* a Ge dangling bond (backed by three Ge) near the interface of GeO2 on Ge(111), 0.9 Å into the Ge from interface 2, total charge 0, reaction: Ge• + H2 → Ge-H + H: RPBE (remark: one path at one site in one model; the released atom ends up bonded, not free; not checked against measurements) initial-state energy relative to the isolated neutral dangling bond and gas-phase H₂ 0.34 eV, ΔETS vs. DB⁰ + H₂(g) 1.93 eV, energy of the final state with respect to the neutral dangling bond plus free H₂ 1.07 eV